An O atom (bonded to 1 In and 2 Ga; 2.84 Å from the defect) at an O vacancy (charge +2; the missing O was bonded to 2 In, 1 Ga and 1 Zn; nearest metals In at 2.0 Å, Zn at 2.1 Å, Ga at 2.3 Å, In at 2.8 Å and In at 2.8 Å) in amorphous InGaZnO4 generated with a cooling rate of 3 K/ps was studied in HSE06 on r2SCAN geometries (remark: such values missed their lab check; a learned potential made the glass; includes a lasting rearrangement of the glass), where its ¹⁷O NMR quadrupolar coupling parameter C_Q equals 6.16 MHz.